Calculated properties

compound  symmetry  method  surface energy [J/m²]
(001)-oriented monoclinic Mo9O23F8 surface  No. 8  r2SCAN+U+rVV10  0.21
(103)-oriented orthorhombic CdInCl3 surface  No. 62  r2SCAN+rVV10  0.24
(0001)-oriented rhombohedral Cs3Ag3Sb2 surface  No. 166  r2SCAN+rVV10  0.27
(111)-oriented cubic Nb3Ir2SnO surface  No. 227  r2SCAN meta-GGA  1.79